C2TlV [R3m] / revPBE / energy of formation: 0.9 eV per atom
Pb$_2$HfTiO$_6$ [P4/mmm, no. 123] / DFT-PBE / energy of formation: -2.4 eV per atom
HfTaNb2Si8 [Imm2] / DFT-PBE (remark: doubtful: it includes the strain energy of another functional's geometry) / energy of formation: -0.4 eV per atom
Sr$_2$TiZrSe$_6$ [P4/mmm, no. 123] / DFT-PBEsol / energy of formation: -1.4 eV per atom
TaSi4C5 [Cm] / rev-vdW-DF2 (remark: doubtful: it includes the strain energy of another functional's geometry) / energy of formation: -0.1 eV per atom
SnGeS$_2$ [P4/nmm, no. 129] / DFT-r2SCAN (remark: doubtful: it includes the strain energy of another functional's geometry) / energy of formation: -0.2 eV per atom
Zn$_2$SSe [F$\bar{4}$3m, no. 216] / MACE-MPA-0 (machine-learned potential) / energy of formation: -0.8 eV per atom
tetragonal SrHfO$_3$ / MACE-MPA-0 (machine-learned potential) / energy of formation: -3.6 eV per atom [expt.: SrHfO3 (Pnma): formation enthalpy -426.26 kcal/mol (298 K)]
Mg5SeTe4 [I-4] / DFT-PBEsol / energy of formation: -0.9 eV per atom
W$_2$S$_3$Te [P3m1, no. 156] / PET-MAD-S 1.6 (machine-learned potential) (remark: doubtful: it includes the strain energy of another functional's geometry) / energy of formation: -0.7 eV per atom
As$_2$Sb$_2$Se$_3$Te$_3$ [Cm, no. 8] / r²SCAN+rVV10 (remark: doubtful: it includes the strain energy of another functional's geometry) / energy of formation: -0.1 eV per atom
ScNbO4 [P-4m2] / DFT-PBE / energy of formation: -3.0 eV per atom
WMoO6 [P4/n] / vdW-DF-cx / energy of formation: -2.1 eV per atom
Ni3Au3Sn2 [Pm] / DFT-PBEsol / energy of formation: -0.1 eV per atom
GeSnSSe [P4/mmm] / DFT-PBE / energy of formation: -0.2 eV per atom
In$_3$GaSe$_3$S [P3m1, no. 156] / PET-OMat-S+D3(BJ) (machine-learned potential) / energy of formation: -0.5 eV per atom
Cs$_3$CoGe$_2$O$_7$ [C2/c, no. 15] / PBE+U / energy of formation: -2.0 eV per atom
RuNiCu3 [I4mm] / DFT-PBE / energy of formation: 0.2 eV per atom
LiSbO$_2$ [P4mm, no. 99] / MACE-MPA-0+D3(BJ) (machine-learned potential) (remark: doubtful: it relaxed to a cell whose proportions differ from the given one's by over 8%) / energy of formation: -1.7 eV per atom
Pt$_2$PdNiSi$_4$ [Pm, no. 6] / DFT-r2SCAN / energy of formation: -0.6 eV per atom
WSn$_2$TaS$_8$ [P3m1, no. 156] / r²SCAN+rVV10 (remark: doubtful: it includes the strain energy of another functional's geometry) / energy of formation: -0.6 eV per atom
Sn4SSeTe2 [No. 25] / DFT-PBE / energy of formation: -0.3 eV per atom
NaLaPd$_{10}$ [P6/mmm, no. 191] / DFT (LDA) (remark: doubtful: it includes the strain energy of another functional's geometry) / energy of formation: -0.2 eV per atom
Li$_4$Sb$_3$Br$_3$ [Cm, no. 8] / DFT-PBEsol / energy of formation: -0.8 eV per atom